{"compound": "ordered NbAs₀.₅P₀.₅ (010)", "space_group": "Imm2", "system": "3.4 Å film", "method": "PET-MAD-S 1.6 (machine-learned potential)", "specific surface energy [J m-2]": 2.0}
{"compound": "Pt₃Al (101)", "space_group": "I4/mcm", "system": "8.9 Å film", "method": "EAM (force field)", "remark": "doubtful", "specific surface energy [J m-2]": 1.8}
{"compound": "CaCu₂Si₂ (100)", "space_group": "I4/mmm", "system": "4.1 Å film", "method": "GGA-PBE", "specific surface energy [J m-2]": 1.1}
{"compound": "ordered GaAs₀.₅Sb₀.₅ (11-20)", "space_group": "P3m1", "system": "4.2 Å film", "method": "PET-OMAD-S+D3(BJ) (machine-learned potential)", "specific surface energy [J m-2]": 0.7}
{"compound": "Ni (nickel)", "system": "(001) facet, 10.4 Å film", "method": "EAM (force field)", "specific surface energy [J m-2]": 1.6, "expt.": "Ni (Fm-3m): mean surface energy = 2.385 J/m² (high temperature, printed temperature unit doubtful)"}
{"compound": "SiC (silicon carbide)", "space_group": "R-3m", "system": "(11-20) facet, 7.7 Å film", "method": "PET-OMAD-S (machine-learned potential)", "specific surface energy [J m-2]": 2.6, "expt.": "SiC (hexagonal, P63mc): mean surface energy = 3 J/m²"}
{"compound": "TiNb₂N₃ (010)", "space_group": "Cmcm", "system": "22.9 Å film", "method": "vdW-DF-C09", "remark": "doubtful: it includes the strain energy of another functional's geometry", "specific surface energy [J m-2]": 2.8}
{"compound": "orthorhombic NaO₄Cl (001)", "system": "3.6 Å film", "method": "GGA-PBEsol", "specific surface energy [J m-2]": 0.1}
{"compound": "In₂AlP₂As (11-20)", "space_group": "P3m1", "system": "8.2 Å film", "method": "PET-OMAD-S+D3(BJ) (machine-learned potential)", "specific surface energy [J m-2]": 0.9}
{"compound": "R-niobium pentoxide (110)", "space_group": "C2/m", "system": "3.7 Å film", "method": "GGA-PBEsol", "specific surface energy [J m-2]": 0.6}
{"compound": "TaNbCN (11-20)", "space_group": "R3m", "system": "9.4 Å film", "method": "MACE-MPA-0 (machine-learned potential)", "specific surface energy [J m-2]": 2.2}
{"compound": "L12 MnZn3", "space_group": "Pm-3m", "system": "(111) surface, 6.6 Å film", "method": "GGA-PBE", "remark": "not the ground state", "specific surface energy [J m-2]": 1.0}
{"compound": "Ta2TiC3", "space_group": "Immm", "system": "(001) surface, 9.4 Å film", "method": "r²SCAN", "remark": "doubtful: it includes the strain energy of another functional's geometry", "specific surface energy [J m-2]": 3.8}
{"compound": "HfCoNiSi2", "space_group": "C2/m", "system": "(010) surface, 5.5 Å film", "method": "MACE-MPA-0 (machine-learned potential)", "specific surface energy [J m-2]": 2.2}
{"compound": "LiAsSe₂ (110)", "space_group": "C2/m", "system": "10.8 Å film", "method": "r²SCAN", "remark": "doubtful: the cells may differ in a second way, such as a distortion that only some of them made, so their differences needn't come from the stated change", "specific surface energy [J m-2]": 0.1}
{"compound": "SnS₂ (tin disulfide)", "space_group": "I-42d", "system": "(110) facet, 15.2 Å film", "method": "MACE-MPA-0 (machine-learned potential)", "specific surface energy [J m-2]": 0.4}